A cobalt substitutional on niobium (CoNb) (4-fold site) in tetragonal Nb4N3 (doped with 25% cobalt) was studied in LDA, where its N(E) within ~0.4 eV of EF equals 0.711 states/eV per atom.
A neutral vacant zinc site (VZn) (next to 5 Ni, 8 Zn and 1 Zr) in monoclinic ZrNi5Zn7 in C2, monoclinic (26-atom supercell) was studied in r2SCAN, where its N(E) within ~0.4 eV of EF equals 0.557 states/eV per atom.